Calculated properties

PBEsol gives Co (P63/mmc) (under a constant hydrostatic tension of 2 GPa, in tension along [0001], other stresses relaxed, stress and strain counted from the hydrostatic state) an enthalpy change ΔH at a tensile strain of 1% of 1.3 meV/atom, an enthalpy change ΔH at a tensile strain of 2.5% of 7.7 meV/atom, an enthalpy change ΔH at a tensile strain of 5% of 29.1 meV/atom, an enthalpy change ΔH at a tensile strain of 7.5% of 61.3 meV/atom and an enthalpy change ΔH at a tensile strain of 10% of 102.2 meV/atom.